DFT results

Q: What does r²SCAN give for YRhCu4 in F-43m?
A: The density ρ is 8.73 g/cm^3, the E_compound − E_competing phases is 57 meV/atom, the cohesion energy is 4.45 eV per atom and the DOS at the Fermi level is 0.57 per eV per atom.

Task: estimate the r2SCAN+D4 result for GaAlS3 in R-3m.
Answer: density ρ 3.21 g/cm^3 and E_compound − E_competing phases 27 meV/atom

Q: What does r²SCAN give for LaB6 in Pm-3m?
A: The density ρ is 4.72 g/cm^3, the E_compound − E_competing phases is -183 meV/atom, the cohesion energy is 6.50 eV per atom and the DOS at the Fermi level is 0.11 per eV per atom.
Experiment gives LaB6 (Pm-3m) a density of 4.72 g/cm³ (cubic, CsCl type) and a cohesive energy of 6.249 eV per atom (atomisation enthalpy at 298 K, laser-induced fluorescence).

Q: What does r²SCAN give for Ir4In3GaB2 in Cm?
A: The density ρ is 12.91 g/cm^3, the E_compound − E_competing phases is 45 meV/atom, the cohesion energy is 5.37 eV per atom and the DOS at the Fermi level is 0.27 per eV per atom.

Task: estimate the r²SCAN result for B2 OsSi.
Answer: density ρ 14.33 g/cm^3, E_compound − E_competing phases 27 meV/atom, cohesion energy 6.74 eV per atom and DOS at the Fermi level 0.13 per eV per atom
As measured, it has a density of 13.98 g/cm³ (CsCl type).

Task: estimate the r²SCAN result for M'-LuTaO4.
Answer: density ρ 9.77 g/cm^3, E_compound − E_competing phases -64 meV/atom and cohesion energy 7.47 eV per atom
As measured, LuTaO4 (phase not stated) has a density of 9.75 g/cm³.

Q: What does r²SCAN give for Hf7Ti4N12 in R-3m?
A: The density ρ is 10.11 g/cm^3 and the cohesion energy is 7.05 eV per atom.

Q: What does GGA-PBE give for SrPt in P63/mmc?
A: The density ρ is 8.33 g/cm^3, the E_compound − E_competing phases is -23 meV/atom, the cohesion energy is 4.39 eV per atom and the DOS at the Fermi level is 0.34 per eV per atom.

Q: What does r²SCAN give for PrMgSn in Pnma?
A: The density ρ is 5.72 g/cm^3, the E_compound − E_competing phases is 21 meV/atom and the DOS at the Fermi level is 0.45 per eV per atom.

Task: estimate the GGA-PBE result for IrSb in P63/mmc.
Answer: density ρ 13.03 g/cm^3, E_compound − E_competing phases 103 meV/atom, cohesion energy 5.18 eV per atom and DOS at the Fermi level 0.52 per eV per atom

Task: estimate the r2SCAN+rVV10 result for CuBeBr3 in P42/mnm.
Answer: density ρ 4.31 g/cm^3, E_compound − E_competing phases 20 meV/atom and cohesion energy 3.30 eV per atom

Task: estimate the r²SCAN result for BaCaF4 in R-3m.
Answer: density ρ 4.24 g/cm^3, E_compound − E_competing phases 61 meV/atom and cohesion energy 5.43 eV per atom